First-principles data

Compound, Space group, Case, Method, Remark, Result
Zn6SeS2Te3, No. 157, -, PBEsol+D3, -, lowest zone-center optical phonon frequency (negative if imaginary) 36.23 1/cm
tetragonal LaOCl, P4/nmm, +3% biaxial strain in the (100) plane, DFT-PBE, -, lowest zone-center optical phonon frequency (negative if imaginary) 85.67 1/cm; ε_∞ (isotropic average) 4.197; directionally averaged long-wavelength refractive index 2.049
disilver sulfide (Ag2S), No. 63, under biaxial strain of -1.2% in the (100) plane, DFT-PBEsol, -, lowest zone-center optical phonon frequency (negative if imaginary) 37.41 1/cm
MoSSe, -, sheet, DFT-PBEsol, -, lowest zone-center optical phonon frequency (negative if imaginary) 206.7 1/cm
Hg3S2Se, P3m1, at 2 GPa, DFT (LDA), -, lowest zone-center optical phonon frequency (negative if imaginary) 16.68 1/cm
TaAlN, P4/nmm, -, DFT-PBE, -, lowest zone-center optical phonon frequency (negative if imaginary) 85.73 1/cm
hexagonal GeSb4Te7, P-3m1, -1.6% biaxial strain in the (0001) plane, rVV10, -, lowest zone-center optical phonon frequency (negative if imaginary) 15.63 1/cm
GaBAs2, No. 160, -, SevenNet-l3i5 (machine-learned potential), -, lowest zone-center optical phonon frequency (negative if imaginary) 79.53 1/cm
ZrTaCu2, No. 51, -, EAM (force field), doubtful: it relaxed to a cell whose proportions differ from the given one's by over 8%, lowest zone-center optical phonon frequency (negative if imaginary) -54.88 1/cm
Mg3As2, Pn-3m, +1.6% biaxial strain in the (001) plane, PET-OMat-S+D3(BJ) (machine-learned potential), -, lowest zone-center optical phonon frequency (negative if imaginary) -61.23 1/cm
ScLi2, No. 139, -, DFT-PBEsol, -, lowest zone-center optical phonon frequency (negative if imaginary) 236.3 1/cm
ordered Cs0.5Rb0.5PbBr3, No. 123, -, MACE-MPA-0+D3(BJ) (machine-learned potential), -, lowest zone-center optical phonon frequency (negative if imaginary) -27.06 1/cm
In3Al2As4Bi, No. 160, -, MACE-MPA-0 (machine-learned potential), -, lowest zone-center optical phonon frequency (negative if imaginary) 23.36 1/cm
Cs2GeF6, Fm-3m, -, PET-MAD-S 1.6+D3(BJ) (machine-learned potential), -, lowest zone-center optical phonon frequency (negative if imaginary) 76.13 1/cm
Ag2HBr, P4/nmm, -, PBE+D3, -, lowest zone-center optical phonon frequency (negative if imaginary) -457.7 1/cm
HfAlC2, No. 123, -, PET-OMAD-S (machine-learned potential), -, lowest zone-center optical phonon frequency (negative if imaginary) 174.1 1/cm
germanium(II) selenide (GeSe), -, "sheet, uniaxially strained by +1.5% along a shortest lattice vector", DFT-PBE, -, lowest zone-center optical phonon frequency (negative if imaginary) 71.40 1/cm
ordered Mg0.25Cd0.5Zn0.25O, No. 6, -, RPBE, -, lowest zone-center optical phonon frequency (negative if imaginary) 60.42 1/cm
ordered InP0.5Sb0.5, No. 115, applied [100]–[001] shear of +3.6%, DFT (LDA), -, lowest zone-center optical phonon frequency (negative if imaginary) 47.96 1/cm
In2NSe, No. 166, -, PET-OMat-S (machine-learned potential), -, lowest zone-center optical phonon frequency (negative if imaginary) 86.65 1/cm
ordered Ga0.75Al0.25N, No. 215, under biaxial strain of -0.8% in the (001) plane, DFT-PBEsol, -, lowest zone-center optical phonon frequency (negative if imaginary) 189.1 1/cm
InGa2PAs2, No. 156, "ε_[11-20] = +3%, uniaxial", DFT-r2SCAN, -, lowest zone-center optical phonon frequency (negative if imaginary) 47.78 1/cm
wurtzite gallium monophosphide, -, "ε_[11-20] = -0.5%, uniaxial", SevenNet-0+D3(BJ) (machine-learned potential), -, lowest zone-center optical phonon frequency (negative if imaginary) 79.01 1/cm
NaBiPI, No. 160, -, DFT (LDA), -, lowest zone-center optical phonon frequency (negative if imaginary) 60.50 1/cm